Computed values

[SevenNet-0 (machine-learned potential)] SrLaCu10 [P6/mmm]: shear modulus (VRH average) = 30.15 GPa, Hill Young's modulus EH = 81.46 GPa, C11 = 118.2 GPa, C12 = 70.06 GPa, C13 = 72.30 GPa, C33 = 164.9 GPa
[SevenNet-0 (machine-learned potential)] ordered InP0.5As0.5 [P3m1]: shear modulus (VRH average) = 22.29 GPa, Hill Young's modulus EH = 58.22 GPa, C11 = 84.24 GPa, C12 = 36.22 GPa, C13 = 32.50 GPa, C33 = 79.37 GPa
[MACE-MPA-0 (machine-learned potential)] In5GaSbAs5 [P3m1]: shear modulus (VRH average) = 21.04 GPa, Hill Young's modulus EH = 55.44 GPa, C11 = 85.47 GPa, C12 = 36.39 GPa, C13 = 30.25 GPa, C33 = 91.63 GPa
[PET-OMAD-S (machine-learned potential)] GaP, on the lattice of InP: shear modulus (VRH average) = 35.16 GPa, Hill Young's modulus EH = 68.98 GPa, C11 = 62.85 GPa, C12 = 1.80 GPa, C44 = 38.64 GPa, Poisson's ratio (Hill) = -0.019 [experimental value: unstrained GaP (zincblende, F-43m): shear modulus = 58 GPa (isotropic polycrystal average), Young's modulus = 142.9 GPa (isotropic polycrystal average), Poisson's ratio = 0.307]
[r2SCAN] rocksalt LaAs [Fm-3m]: shear modulus (VRH average) = 44.07 GPa, Hill Young's modulus EH = 109.2 GPa, C11 = 158.4 GPa, C12 = 25.47 GPa, C44 = 33.27 GPa, Poisson's ratio (Hill) = 0.239
[PET-OMat-S (machine-learned potential)] Si8C5Ge3 [Cm]: shear modulus (VRH average) = 85.20 GPa, Hill Young's modulus EH = 209.3 GPa, Poisson's ratio (Hill) = 0.228, Vickers hardness predicted by an empirical model = 12.87 GPa, polycrystalline longitudinal sound velocity = 8.027 km/s, polycrystalline transverse sound velocity = 4.763 km/s
[PET-OMAD-S+D3(BJ) (machine-learned potential)] GeHf5N8 [Pm]: shear modulus (VRH average) = 47.70 GPa, Hill Young's modulus EH = 128.8 GPa, Poisson's ratio (Hill) = 0.350, polycrystalline longitudinal sound velocity = 4.897 km/s, polycrystalline transverse sound velocity = 2.350 km/s, Debye temperature from elastic constants = 320.5 K
[Stillinger-Weber (force field)] Cd3Zn3STe5 [P3m1]: shear modulus (VRH average) = 21.94 GPa, Hill Young's modulus EH = 57.35 GPa, C11 = 81.69 GPa, C12 = 35.64 GPa, C13 = 32.17 GPa, C33 = 82.14 GPa
[EAM (force field)] Ni3Au [Imm2]: shear modulus (VRH average) = 45.40 GPa, Hill Young's modulus EH = 122.9 GPa, Poisson's ratio (Hill) = 0.353, polycrystalline longitudinal sound velocity = 4.026 km/s, polycrystalline transverse sound velocity = 1.917 km/s, Debye temperature from elastic constants = 276.4 K
[PET-OMat-S (machine-learned potential)] ordered GaP0.875Sb0.125 [Cm]: shear modulus (VRH average) = 43.80 GPa, Hill Young's modulus EH = 108.3 GPa
[PET-OMat-S (machine-learned potential)] Sc2YN3 [I4/mmm]: shear modulus (VRH average) = 133.6 GPa, Hill Young's modulus EH = 319.0 GPa, C11 = 355.5 GPa, C12 = 73.53 GPa, C13 = 89.39 GPa, C33 = 347.8 GPa
[MACE-MPA-0+D3(BJ) (machine-learned potential)] ordered Mg2Sn0.5Si0.5O4 [F-43m]: shear modulus (VRH average) = 84.78 GPa, Hill Young's modulus EH = 217.3 GPa, C11 = 254.5 GPa, C12 = 121.6 GPa, C44 = 99.82 GPa, Poisson's ratio (Hill) = 0.282
[optB88-vdW] wurtzite Si0.5Ge0.5: shear modulus (VRH average) = 55.28 GPa, Hill Young's modulus EH = 131.7 GPa, energy difference ΔE with respect to the P3m1 phase = 25.84 meV atom⁻¹
[MACE-MPA-0 (machine-learned potential)] Sc2Pd3Al3 [P-4m2]: shear modulus (VRH average) = 37.38 GPa, Hill Young's modulus EH = 101.1 GPa, C11 = 145.3 GPa, C12 = 111.2 GPa, C13 = 89.85 GPa, C33 = 158.5 GPa
[PET-OMat-S (machine-learned potential)] Sc4GaB2N7 [Cm]: shear modulus (VRH average) = 65.90 GPa, Hill Young's modulus EH = 166.7 GPa, Poisson's ratio (Hill) = 0.265, polycrystalline longitudinal sound velocity = 7.413 km/s, polycrystalline transverse sound velocity = 4.193 km/s, Debye temperature from elastic constants = 611.8 K
[PBE+D3(BJ)] Sb2S3 [P-3m1]: shear modulus (VRH average) = 18.88 GPa, Hill Young's modulus EH = 48.47 GPa, C11 = 91.07 GPa, C12 = 31.44 GPa, C13 = 19.15 GPa
[PET-OMat-S (machine-learned potential)] rocksalt LaP: shear modulus (VRH average) = 40.35 GPa, Hill Young's modulus EH = 101.3 GPa, C11 = 154.9 GPa, C12 = 26.32 GPa, C44 = 29.27 GPa
[SevenNet-0 (machine-learned potential)] ordered LiTa0.5Nb0.5O3 [Amm2]: shear modulus (VRH average) = 19.41 GPa, Hill Young's modulus EH = 52.87 GPa, Poisson's ratio (Hill) = 0.362, polycrystalline longitudinal sound velocity = 4.542 km/s, polycrystalline transverse sound velocity = 2.114 km/s, Debye temperature from elastic constants = 289.5 K
[MEAM (force field)] Mn2FeNi9 [Cmmm]: shear modulus (VRH average) = 76.40 GPa, Hill Young's modulus EH = 200.7 GPa
[GFN1-xTB (tight binding)] 2H-InAs: shear modulus (VRH average) = 14.65 GPa, Hill Young's modulus EH = 40.25 GPa, C11 = 73.57 GPa, C12 = 44.43 GPa, C13 = 37.84 GPa, C33 = 90.77 GPa [experimental value: InAs (F-43m): Young's modulus = 74 GPa; InAs (zincblende, F-43m): shear modulus = 31.4 GPa (isotropic polycrystal average)]
[SevenNet-0 (machine-learned potential)] Cd2Ge2N3Cl3 [R3]: shear modulus (VRH average) = 19.65 GPa, Hill Young's modulus EH = 53.15 GPa, C11 = 159.1 GPa, C12 = 84.17 GPa, C13 = 18.01 GPa, C33 = 66.04 GPa
[Stillinger-Weber (force field)] ordered Cd0.8Hg0.2Se [Cm]: shear modulus (VRH average) = 28.43 GPa, Hill Young's modulus EH = 72.39 GPa
[PET-OMat-S (machine-learned potential)] GaB2AsSb2 [Imm2]: shear modulus (VRH average) = 58.17 GPa, Hill Young's modulus EH = 141.2 GPa
[Stillinger-Weber (force field)] CdTe: shear modulus (VRH average) = 19.92 GPa, Hill Young's modulus EH = 51.71 GPa, C11 = 63.37 GPa, C12 = 32.25 GPa, C44 = 23.50 GPa, Poisson's ratio (Hill) = 0.298 [experimental value: shear modulus = 14.2 GPa, Young's modulus = 37 GPa (zincblende), C11 = 53.5 GPa (cubic), C12 = 36.5 GPa (single crystal, 293 K, ultrasonic), C44 = 20.95 GPa (zincblende), Poisson's ratio = 0.4]